Task: estimate the HSE06 (partly with r2SCAN force constants) + T-matrix and Boltzmann transport result for Ge on C's site in 3C-SiC (F-43m) (neutral) (remark: the same calculation in r2SCAN missed its lab check; may not be converged in the phonon mesh; rough, as it's largely extrapolated to long waves).
Answer: lattice thermal conductivity at 300 K (1e21 defects/cm³) 87.5 W/(m K)